r2SCAN meta-GGA predicts that an added Mg atom in NbB2 (P6/mmm) (having taken the site of one B, which it pushed off) has a magnetic moment on the Mg atom of 0 μ_B, a relaxation volume of 22.4 Å³, a minimum Mg-B distance of 2.05 Å and a minimum Mg-Nb distance of 2.60 Å.
binary-encounter-Bethe (BEB) theory on G0W0 levels//ωB97X-D3(BJ) predicts that gaseous Al(EtCp)Me2 (name: (ethylcyclopentadienyl)dimethylaluminium) (remark: this method missed its lab check) has a total electron ionization (EI) cross-section maximum of 27.7 Å².
rev-vdW-DF2//r²SCAN+rVV10 predicts that the reaction O-Ni(dmap)* + H2O → O-Ni(OH)* + Hdmap (co-reactant's ligand exchange; following O-H* + Ni(dmap)2 → O-Ni(dmap)* + Hdmap; the grafted Ni is bonded to one O of the surface; dmap = 1-dimethylamino-2-propoxo) on hydroxylated (101) surface of α-cristobalite SiO2, 4.9 OH nm⁻², all single silanols (1.63 nm² cell) (remark: r2SCAN+rVV10 missed its lab check on barriers; a higher saddle may lie on the way; the reference surface isn't in its lowest form; the reference surface relaxed to a lower form) has an activation energy with respect to the adsorbed reactant of 0.53 eV, a reverse barrier height with respect to the products in their adsorbed state of 0.02 eV and an overall energy barrier including desorption (largest rise from any state to a later one) of 1.77 eV.
r2SCAN meta-GGA gives a nitrogen–magnesium defect pair (NO–MgHf) in ordered Hf0.5Zr0.5O2 (No. 7) (polar orthorhombic phase, Hf and Zr in alternate (001) planes, charge +3, at a 3-fold site of O, C1 symmetry, local vibrational mode: the 2nd highest of 3, an asymmetric O-N-O stretch) (remark: its lab check passed, but had no case like this) a harmonic wavenumber of 1252 1/cm and a localised-mode wavenumber in the harmonic approximation for ¹⁵N rather than ¹⁴N on the defect's N site of 1226 1/cm.
r²SCAN ΔSCF on r²SCAN+rVV10 geometries gives a C atom (bonded to 3 H and C, and to Mo of the surface) of intact adsorbed Ta(NtBu)(NEt2)3 on bare Mo(110) (coverage 0.65 per nm²) (remark: its lab check passed, but had no case like this) a BE(C 1s) relative to the Fermi edge with single-line experimental calibration of 284.58 eV.
r²SCAN+rVV10 gives a free-standing (100) film of 6 cation layers cut from polar orthorhombic (Pca21) ZrO2 (polar axis c, 1×2 cell, bare, doped with 2 Sc for Zr and 1 O vacancy per 51 Å² cell, dopants in the outermost cation layer) (remark: not checked against measurements; the doped film is only metastable) a solution energy of scandium for host + bixbyite Sc2O3 → Sc-doped host + monoclinic ZrO2 of 0.068 eV per Sc and a vacuum-level step change ΔΔE_vac (doped minus undoped, dopant side minus opposite side) of -0.27 eV.
r²SCAN ΔSCF on r²SCAN+rVV10 geometries predicts that an O atom (bonded to C; one of 2 alike) of intact adsorbed Co(CO)3(NO) on amorphous HfO2 with 6.7 OH per nm² (coverage 0.84 per nm²) (remark: not checked against measurements; one small patch, and a learned potential made the glass; less sure, as electrons probably drifted into a level that the hole pulls down) has an O 1s binding energy shift relative to O bonded to C in gas-phase Co(CO)3(NO) of -1.01 eV and a final-state effect on the O 1s core-electron binding energy shift from O bonded to C in gaseous Co(CO)3(NO) of -1.13 eV.
HSE06 hybrid DFT predicts that a V_Ge center in the near-interface region of SiO2-on-Si0.75Ge0.25(110) with Si0.75Ge0.25 strained in plane to Si (4.8 Å into the Si0.75Ge0.25 from interface 1, at a site bonded to 1 Ge + 3 Si) (remark: one site in one model; the carrier is trapped on other atoms nearby; this method missed its lab check; includes rebonding) has an E_T,vert(-1→-2) − E_V(Si0.75Ge0.25) of 0.86 eV, a reorganization energy in the final charge state, q = -1 → -2 of 0.28 eV and a 1D configuration coordinate offset ΔQ, charge states -1/-2 of 3.0 amu^½ Å.
HSE06-D3(BJ)//r²SCAN+rVV10 with a ωB97M-V cluster correction predicts that the etch step (*Ge)GeBr3 → *GeBr + GeBr2(g) (GeBr2 leaving) on Ge(111), with one H on each top Ge atom (1.25 nm² cell) (remark: r2SCAN+rVV10 missed its lab check on desorption) has an energy change on reaction to the separated products of 1.05 eV.
r²SCAN+rVV10 predicts that the band of the symmetric Si-N stretch of NH bonded to two Si (mixed with the symmetric Si-O stretch of O bonded to C and Si; one mode per cell) at the reacting site after the step N-H* + SiPh(OMe)3 → N-SiPh(OMe)2* + MeOH on NH2/NH-terminated β-Si3N4(0001) (6.0 NH2 nm⁻², 6.0 NH nm⁻²) (1.5 nm² cell) (remark: such values missed their lab check in r2SCAN+rVV10; the product may have lower forms) has a harmonic wavenumber of 798 1/cm.
HSE06 on r²SCAN geometries predicts that a Ga atom (bonded to 4 O at 1.83 to 1.95 Å) in amorphous In-Ga oxide (In:Ga = 1:5) (defect-free, quenched sample 7) (remark: such values missed their lab check; a learned potential made the glass) has a ⁷¹Ga quadrupole coupling constant (C_Q) of 26.6 MHz.
RPBE//rev-vdW-DF2 gives SiH2I on Si-terminated C54 TiSi2(111) with 8.8 preadsorbed Si atoms per nm² (1.36 nm² cell) (remark: the same calculation in rev-vdW-DF2 missed its lab check on clean surfaces) a ΔE_form with SiH4, HI and H2 gases as the energy reference of -0.81 eV and a change in adsorbate binding energy from the clean surface (positive = weakened, negative = strengthened) of -0.02 eV.
optB88-vdW//rev-vdW-DF2 gives SiH3SiH2SiH2* dissociation into SiH2SiH2* and SiH3* on the Co/Si-terminated CoSi2(110) surface (remark: not checked against measurements; a bond is so stretched that an adsorbate may be little more than its pieces) a surface reaction energy ΔE, each adsorbate in its own cell of -0.94 eV.
rev-vdW-DF2 on r²SCAN+rVV10 geometries predicts that the reaction Si-O + NH3 → Si-NH2 + H-O of one molecule with one Si-O bond in amorphous HfSiO4 (at one 1.62 Å bond picked as typical, with the attacked Si bonded to 4 O, and the leaving O to 2 Si at an angle of 138° to the bond) (remark: barely checked against measurements; a learned potential made the glass; other bonds change too; probably about 0.2 eV too low, to judge by coupled cluster on molecules; the search is unsure in glasses with a metal) has a reaction barrier measured from the free molecule and the empty glass of 2.23 eV.
optB88-vdW on rev-vdW-DF2 geometries gives an ordered monolayer of the thiol C12H10S (R-SH → RS* + ½ H2, R = biphenyl-4-yl) on bare Ir(111) (3.93 molecules per nm², 2 per cell) (remark: not checked against measurements; a thicker slab probably binds a little more strongly) an energy change per molecule on reaction of the gas with the uncoated surface (negative if energy is released) of -2.43 eV.
r2SCAN meta-GGA gives the recoil ejection of Br from the surface of a-InGaZnO4, initially bare, after adding HBr at 3.4 nm⁻² (kick along the outward normal to the Br atom, which has 1 Br-In bond to the surface and is outermost, 1.16 nm² cell at 0 K) (remark: not checked against measurements; a learned potential made the glass) a single-point removal energy of neutral Br with no geometry optimization of 3.78 eV.
r²SCAN+rVV10 gives an isolated Ti atom on F–Si(111) with one F bonded to every outermost Si atom (remark: this method missed its lab check on barriers; the adatom is metastable, as it's lower once it enters or rearranges the surface; it may sink or react before it hops; an idealized termination) an adatom migration barrier for hopping in the most favourable direction of 0.386 eV.
r2SCAN meta-GGA predicts that an O atom (bonded to 3 Ga; 2.87 Å from the defect) at an O vacancy holding one H (charge +1; as H on metal; the missing O was bonded to 3 Ga; nearest metals Ga at 1.8 Å, Ga at 1.9 Å, Ga at 2.8 Å, Ga at 3.5 Å and Ga at 3.7 Å) in amorphous Ga-Zn oxide (Ga:Zn = 2:1) (remark: such values missed their lab check; a learned potential made the glass; includes a lasting rearrangement of the glass) has a ¹⁷O quadrupole coupling C_Q (eQV_zz/h) of 6.72 MHz and a η_Q of 0.11.
r2SCAN meta-GGA predicts that interstitial tantalum (Ta_i) in hexagonal gallium nitride (charge +3, atom: Ta with 5 N at 1.97 to 2.72 Å and 1 Ga at 2.42 Å, part of the defect) (remark: metastable, as the same atoms form a lower defect) has a net Bader charge on Ta in the ground state of 2.21 e.
HSE06 hybrid DFT gives a substitutional Bi impurity at the Al site in rhombohedral LaAlO3 (in its lowest form at each charge) (remark: rough, as the host's stress is far from linear; it may have changed its form; not checked against measurements) a formation energy at -2% (001) biaxial strain relative to the unstrained crystal, q = 0 of 1113 meV and a ΔE_f (q = 0) at +1% strain under uniaxial stress along [100] of -138 meV.
r²SCAN ΔSCF on r²SCAN+rVV10 geometries gives a surface Zr atom (bonded to 6 O, and to O of the adsorbate; 1.6 Å below the adsorbate-free surface's top heavy atom) beside intact adsorbed CO2 on hydroxylated monoclinic ZrO2(-111), with 4.5 bridging OH per nm² (coverage 0.75 per nm²) (remark: its lab check passed, but had no case like this; its calibration, in a metal, may not carry over; a bond of the surface opens; less sure for a transition metal in a compound) an E_B(Zr 3d5/2) (adsorbate-free surface E_vac = 0, calibrated to one experimental line) of 186.18 eV.
optB88-vdW//rev-vdW-DF2 predicts that the reaction N2H4* → 2 NH2* on Ru(10-15) precovered with 2.4 Me-amd per nm² (1.69 nm² cell, Me-amd: N,N'-dimethylacetamidinate) (remark: the same calculation in rev-vdW-DF2 missed its lab check on clean surfaces' barriers; the clean surface's cell may differ in width) has a transition-state destabilization relative to the clean surface, both energies referenced to the gas (positive = less stable) of 0.59 eV.
HSE06 hybrid DFT gives V_Si near the interface of SiO2 on strain-relaxed Si0.25Ge0.75(001) (8.0 Å into the Si0.25Ge0.75 from interface 1, at a site bonded to 3 Ge + 1 Si) (remark: one site in one model; the carrier is trapped on other atoms nearby) a total spin moment in charge state +1 of 1 μ_B, a minimum germanium–germanium separation across the vacancy in the +1 charge state of 3.31 Å and a max. Hirshfeld spin per atom (Ge, q = +1) of 0.40 μ_B.
HSE06 hybrid DFT gives O interstitial near the o-Hf0.5Zr0.5O2(100)/a-SiO2 interface (0.1 Å into the orthorhombic Hf0.5Zr0.5O2 from interface 1, bonded to 2 Hf + 1 Zr at charge +1, bonded to 1 Hf + 1 Si + 1 Zr at charge -2) (remark: one site in one model; the defect moves or rebonds away from this site) a total spin moment in charge state -1 of 1 μ_B, a nearest-neighbor distance of the O atom, to Si, charge state -1 of 1.631 Å, an IAO charge of the O atom, charge state -1 of -0.82 e and a max. Hirshfeld spin per atom (O, q = -1) of 0.78 μ_B.